First-principles data

HSE06 predicts that rhombohedral ReSbO₆ (R-3, No. 148) has a calculated band gap of 3.1 eV. r2SCAN+U predicts that monoclinic Na₆Ni₃MnSb₂O₁₂ (P2, No. 3) (remark: the magnetic order is undecided) has a site magnetic moment (max.) of 4.25 μ_B, a μ_0M_s of 0.13 T and an energy of the lowest non-ferromagnetic order relative to the ferromagnetic state of -1 meV per magnetic atom. HSE06 predicts that stannite copper cadmium germanium selenide has a lowest E_f (antisite pair) of 0.33 eV. r2SCAN predicts that orthorhombic TcFe₅Ga₄ (Pmmm, No. 47) has a shear modulus G of 53 GPa and a modulus of elasticity in tension of 142 GPa.